First-principles data

With PBE, we obtain for In2NAs [R3m, rhombohedral] ((11-20) biaxial strain, ε = +1.5%) (remark: doubtful) a mean Fermi velocity of 3.598 10⁵ m/s.